DFT results

ordered RbCl0.8I0.2 [C2/m], (100) surface, 6.8 Å film; HSE12s; ionization energy: 5.84 eV
ordered HfS1.4Se0.6, 2D slab; r2SCAN; ionization energy: 6.31 eV